crystal	symmetry	system	functional	remark	result
Li₂Al₂SeS₃	P1	P1 chemical order, 58% hetero-pairs	PBEsol	doubtful: it relaxed to a cell whose proportions differ from the given one's by over 8%	cell volume per atom 20.3 Å³/atom
HfZrSbAs	P3m1	-	HSE06	-	density of states within about 0.4 eV of the Fermi energy 0.230 states/eV per atom
Cu₂CdSnTe₄	Aem2	-	LDA	-	density of states within about 0.4 eV of the Fermi energy 0.335 states/eV per atom
Zn₄Sn₂Te₃Se₃	C2/m	-	PBEsol	-	cell volume per atom 25.5 Å³/atom
BaLuCuCoO₅	P4mm	-	MVS	-	magnetization M 0.44 μB/atom
Ti₂Ag₂ZnF₁₄	C2/m	lattice fixed to that of Zr₂Ag₂ZnF₁₄	HSE06	-	mean nearest-neighbour distance 1.960 Å; average distance from the Ti site to its 7 nearest neighbors 1.963 Å
delafossite AgInO2	R-3m	-2% biaxial strain in the (11-20) plane	r2SCAN	-	CBM effective mass 0.34 m_0
CoPdB₂	Pmc2₁	lattice fixed to that of CoNiB₂	PBEsol	-	mean nearest-neighbour distance 1.885 Å; average distance from the Pd site to its 7 nearest neighbors 2.141 Å
PdAgZnIn	F4̄3m	-	PBEsol	-	cell volume per atom 16.3 Å³/atom
MgLa₂CoAu	P4/mmm	-	AM05	-	formation energy -0.15 eV atom⁻¹
Ca₂CoAlO₆	C2/m	lattice fixed to that of Ca₂IrAlO₆	r2SCAN	-	density of states within about 0.2 eV of the Fermi energy 0.369 states/eV per atom; spin polarisation near the Fermi level -99.73 %; largest local magnetic moment (spin contribution) 1.225 μB
CdH₂F₄	Fddd	-	PBEsol	-	CBM effective mass 0.48 m_0